We ran r2SCAN+rVV10 on the reaction C=C + HCl → C(Cl)-CH of one molecule with one C=C bond in C96H54 model of a-C:H at 36 at% H (at one 1.32 Å bond picked as typical, with the attacked C bonded to 3 C, and the double bond's other C to 1 H and 2 C at angles of 117° and 122° to the bond, in the product) (remark: the glass is a bond-switching model) and found that its partial charge of the attacked carbon from Bader analysis is 0.12 e, its QTAIM charge of the other C of the double bond is 0.03 e, its Bader charge on the Cl atom of the molecule is -0.33 e and its Bader charge on the transferred H atom is 0.05 e.